Calculated properties

According to GFN1-xTB (tight binding), SnGe (P3m1, no. 156) ((0001) biaxial strain, ε = +2.4%) has a volume of 29.4 Å³/atom.
At the PBE level, AgBi2 (R-3m, no. 166) (remark: doubtful) shows a mean Fermi velocity of 10.65 10⁵ m/s.
According to HSE06@PBE, PbCd5SeTe5 (P3m1, no. 156) has a calculated smallest direct gap of 1.074 eV.
According to PET-MAD-S 1.6 (machine-learned potential), TaNbAsP (Imm2, no. 44) (uniaxial [100] strain of +1.5%) has an energy relative to the unstrained cell of 2.605 meV/atom and a uniaxial stress, positive in tension of 3.346 GPa.